ordered Ta$_{0.4}$Nb$_{0.6}$N (#187), neutral V$_{Nb}$ (site 1 of 2), periodic cell with 40 atoms by DFT (PBEsol) → mean outward NN displacement Δr around the defect 0.077 Å, maximum host-atom displacement 0.154 Å
Al$_{2}$CuN$_{4}$Si (#187), neutral Al$_{Si}$, periodic cell with 32 atoms by DFT (PBEsol) → mean outward NN displacement Δr around the defect 0.091 Å, maximum host-atom displacement 0.109 Å
CHfN$_{2}$Zr$_{2}$ (010) (#44), film thickness 9.1 Å by DFT (PBEsol) → DOS within ~0.2 eV of E$_{F}$ 0.220 states/eV per atom
SnSiGe2 (R3m), (11-20) surface, 8.2 Å film, hydrogen-capped by PBE+D3(BJ) → IP 4.53 eV
C$_{2}$Hf$_{5}$N$_{3}$ (#12) by DFT (PBE) → unit-cell edge length a 10.75 Å, b lattice parameter 3.241 Å, lattice parameter c 7.938 Å
TiMnSi2 (Pmn21) by PET-OMat-S (machine-learned potential) (remark: without LO-TO splitting) → highest optical phonon frequency at Γ 446 cm⁻¹
Si4GeC3 (P-43m) by DFT-LDA (remark: doubtful) → DOS within ~0.4 eV of E$_{F}$ 0.107 states/eV per atom
GeHfNbO$_{8}$Si (#119) by vdW-DF-C09 → DOS within ~0.4 eV of E$_{F}$ 0.330 states/eV per atom
YAuGe (Cmc21), Lu substituting for Y, 1 in 8 by r2SCAN meta-GGA → unit-cell edge length a 4.420 Å, b lattice parameter 7.653 Å, lattice parameter c 7.379 Å, mean distance between the dopant and its 14 nearest neighbours 3.215 Å, per-atom volume change ΔV/V$_{0}$ -0.616 %
Al$_{2}$InN$_{6}$Sc$_{3}$ (#12) by DFT-LDA (remark: doubtful) → hole conductivity effective mass (directional harmonic mean) 0.703 m0
Cd$_{5}$S$_{5}$SeZn (#3), As$_{S}$ (site 2 of 3), substitution level 1/10 by DFT (PBEsol) (remark: doubtful) → net spin magnetic moment per cell 0.333 Bohr magnetons, maximum spin magnetic moment on a single atom 0.074 Bohr magnetons
HfO$_{4}$Si (110) (#216), film thickness 11.6 Å by DFT (PBE) → IP 5.52 eV